CdFrP (space group P4/nmm) by DFT-r2SCAN => cell volume per atom 31.7 Å3/atom
TiZrTe₃ (space group P2₁/m) by DFT-PBEsol => cell volume per atom 25.3 Å3/atom